First-principles data

TiGe (space group P6_3mc, #186), at the lattice parameters of SnGe by DFT (PBE) → mean distance to the nearest neighbour 2.673 Å, mean distance from the Ti site to its 4 nearest neighbours 2.690 Å
CaSrO4 (space group I422), on the lattice of BaSrO4 by DFT (PBEsol) → mean distance to the nearest neighbour 1.908 Å, mean distance from the Ca site to its 8 nearest neighbours 2.698 Å
Cs3RbCl4 (space group Cmmm), +2% biaxial strain in the (001) plane, other dimensions held by DFT (PBE) → mean distance to the nearest neighbour 3.612 Å, shortest distance from Rb to its first shell of neighbours 3.594 Å, longest distance from Rb to its first shell of neighbours 3.594 Å
FeCo2Si6 (space group P-3m1, #164), +2% [0001] uniaxial strain, lateral dimensions fixed by DFT (PBEsol) → mean distance to the nearest neighbour 2.314 Å, shortest distance from Co to its first shell of neighbours 2.301 Å, longest distance from Co to its first shell of neighbours 2.340 Å